Calculated properties

compound; case; method; remark; result
a-SiO2 (4.1 OH/nm²); Hf atom (bonded to 4 N, and to O of the surface) of intact adsorbed Hf(NEtMe)4, coverage 0.69 per nm²; r2SCAN+rVV10; "one small patch, and a learned potential made the glass; the surface is metastable, as it has a lower form; at best metastable, as a reacted form is lower"; "shortest Hf–N bond 2.03 angstrom; Hf-N bond length (max) 2.29 angstrom; interatomic distance of the Hf-O bond (adsorbate to substrate) 2.25 angstrom; height above the topmost non-hydrogen atom of the adsorbate-free surface 1.1 angstrom"
hydroxylated monoclinic HfO2(001) surface (7.6 bridging OH/nm²); "Hf atom (in C6H16HfN2; bonded to 2 N, and to 3 O of the surface) of the adsorbed product of the step O-H* + O-Hf(NEtMe)3* → (O)2Hf(NEtMe)2* + HNEtMe (earlier: Hf(NEtMe)4 binds at O-H and loses NEtMe as HNEtMe), coverage 0.95 per nm²"; r2SCAN+rVV10; the product may have lower forms; "shortest Hf–N bond 2.04 angstrom; Hf-N bond length (max) 2.22 angstrom; shortest Hf–O_surf bond distance 1.98 angstrom; longest Hf–O bond length to the surface 2.04 angstrom; height above the topmost non-hydrogen atom of the adsorbate-free surface 0.9 angstrom"
NH2/NH-terminated β-Si3N4(0001) with 6.0 NH2 nm⁻² and 6.0 NH nm⁻²; "Hf atom (in AlCl2H5HfN3; bonded to 3 N, and to 4 N of the surface) of the adsorbed product of the step Hf-N-H* + AlCl3 → Hf-N-AlCl2* + HCl (earlier: HfCl4 binds at N-H and loses Cl as HCl, then NH3 replaces the grafted group's Cl with NH2, releasing HCl (three times)), coverage 0.67 per nm²"; r2SCAN+rVV10; the product may have lower forms; "shortest Hf–N bond 2.01 angstrom; Hf-N bond length (max) 2.35 angstrom; shortest Hf–N_surf bond distance 2.17 angstrom; longest Hf–N bond length to the surface 2.62 angstrom; height above the topmost non-hydrogen atom of the adsorbate-free surface 0.7 angstrom"